Q: What does vdW-DF-cx give for AlN<sub>2</sub>Sc in R-3m (ε<sub>biax</sub> = +1% in the (11-20) plane) (remark: doubtful)?
A: The mean electron mass is 0.37 electron masses.

Q: What does DFT-LDA give for CrN<sub>2</sub>Ta in P3m1 (FM ordering)?
A: The net moment is 0.32 μB per atom.

Q: What does GGA-PBE give for GaInN<sub>6</sub>Sc<sub>4</sub> in C2/m (ε<sub>biax</sub> = -1.5% in the (001) plane) (remark: doubtful)?
A: The hole mass (harmonic mean over directions) is 0.402 m_e.

Task: estimate the GGA-PBE result for GePt<sub>3</sub>Si<sub>3</sub>Zr in Pm (+2% biaxial (001) strain at constant perpendicular cell length).
Answer: density of states within about 0.2 eV of the Fermi level 0.442 states/eV per atom

Task: estimate the PW91 result for O3-NaTiS2 in R-3m.
Answer: net moment 0.16 μB per atom

Task: estimate the HSE result for CdMgSSe in Pmm2.
Answer: theoretical smallest direct gap 2.546 eV

Task: estimate the rVV10 result for Cl<sub>6</sub>Na<sub>2</sub>Re in R-3 (remark: not the ground state; without LO-TO splitting).
Answer: top optical phonon 332 cm⁻¹

Q: What does GGA-PBE give for Al<sub>2</sub>In<sub>3</sub>NSb<sub>4</sub> in R3m?
A: The density of states within about 0.2 eV of the Fermi level is 0.173 states/eV per atom.

Q: What does CHGNet 0.3.0 (machine-learned potential) give for Hf<sub>3</sub>N<sub>2</sub> in R3m?
A: The volume is 14.1 Å³ per atom.

Q: What does MACE-MPA-0 (machine-learned potential) give for CCrTaW in P-6m2?
A: The shear modulus (Hill average) is 81.01 GPa, the Young's modulus (Hill average) is 215.5 GPa, the highest zone-centre vibration of the computed cell is 546.6 cm⁻¹, the energy relative to the P-3m1 order with 0% unlike pairs is 3.642 meV/atom, the Poisson's ratio (Hill average) is 0.330 and the longitudinal speed of sound in a polycrystal is 4.899 km/s.

Task: estimate the PET-OMat-S (machine-learned potential) result for Ag<sub>3</sub>H<sub>4</sub>LiPt<sub>2</sub> in C2.
Answer: volume 11.8 Å³ per atom

When unstrained SrRuO3 (orthorhombic, Pnma) is measured, the density is 6.484 g/cm³.
Q: What does r²SCAN give for SrRuO3 in I4/mcm (-2.4% uniaxial strain along [100])?
A: The lattice constant c is 8.039 Å, the density is 6.511 g/cm³, the mean distance to the nearest neighbour is 2.095 Å, the shortest distance from Ru to its first shell of neighbours is 1.971 Å, the longest distance from Ru to its first shell of neighbours is 2.010 Å and the mean transverse strain is 0.743 %.